Ca5Pd2 (C2/c, #15) was studied in DFT-r2SCAN, where its ΔEf equals -0.5 eV/atom.

Within DFT-r2SCAN, FeInZrS3 (Cmcm) is found to have a ΔEf of -1.1 eV/atom.

Th(SO4)(TeO3) (P21/c, #14) was studied in r²SCAN+rVV10, where its ΔEf equals -2.3 eV/atom.

Within r²SCAN+U, RaCr(AsO4)2 (C2/m, #12) is found to have a ΔEf of -2.0 eV/atom.